DFT results

With WC, we obtain for Al6P5As in #21 a CBM effective mass of 0.31 m_0.